Calculated properties

Crystal & Symmetry & System & Theory & Remark & Result \\
\hline
hydroxylated monoclinic HfO2(001), with 7.6 bridging OH per nm² & - & reaction O-TaCl4* + H2O → O-TaCl3(OH)* + HCl (co-reactant's ligand exchange; following O-H* + TaCl5 → O-TaCl4* + HCl; the grafted Ta is bonded to two O of the surface), 1.06 nm² cell & transition-state theory on rev-vdW-DF2//r2SCAN+rVV10 & r2SCAN+rVV10 missed its lab check on barriers; a higher saddle may lie on the way; the barrier may be largely the molecule's release from another site; the products lie above the transition state & log10(r/s⁻¹) per free site from the gas at 1 Torr and 300 °C 2.7; log10(r/s⁻¹) per free site from the gas at 1 Torr and 400 °C 2.9; log_10 k(100 °C) for barrier crossing by the adsorbed reactant (k in s⁻¹) -0.8; log_10 k(200 °C) for barrier crossing by the adsorbed reactant (k in s⁻¹) 2.4; log_10 k(300 °C) for barrier crossing by the adsorbed reactant (k in s⁻¹) 4.5; log_10 k(400 °C) for barrier crossing by the adsorbed reactant (k in s⁻¹) 6.0 \\
clean silicon (111) surface with a 2×2 array of adatoms & - & reaction B(CH3)3(g) → B(CH3)2* + CH3* (dissociative adsorption; B(CH3)2 goes to the Si rest atom and CH3 to the Si adatom) at an adatom and the nearest rest atom (bare Si and bare Si), periodic surface cell, 1.54 nm² & r2SCAN+rVV10 & - & ZPE contribution to the surface reaction barrier Ea, referenced to the adsorbed reactant -0.04 eV; ZPE correction to the apparent activation barrier, measured from the separated reactants -0.04 eV; ZPE shift of the initial-state adsorption energy (before reaction) 0.00 eV; ΔZPE of reaction (separated reactants → product) 0.02 eV \\
rutile TiO2 & P4_2/mnm & Ti-site Ga & r2SCAN with HSE06 band edges & the host's gap is unsure; the carriers probably lie mostly on the host's atoms; this method missed its lab check & (+/-) CTL above the VBM 0.26 eV; (+/-) CTL below the CBM 3.12 eV \\
gaseous Cr(CO)5(OH2) & - & name: aquapentacarbonylchromium & r2SCAN-D4//ωB97X-D3(BJ) & not checked against measurements; the double hybrid and the other functionals disagree & vertical ionization energy 7.90 eV; adiabatic IP 7.65 eV; vertical electron affinity 1.04 eV \\